We ran HSE06 hybrid DFT on iridium incorporated on the aluminum sublattice (Ir_Al) in CuAu-ordered Ga0.5Al0.5As (space group No. 115) (alloy with ordered site occupancies) and found that its shortest Ir–As separation, defect charge -1 is 2.41 Å and its iridium displacement from the lattice site in the -1 charge state is 0.01 Å.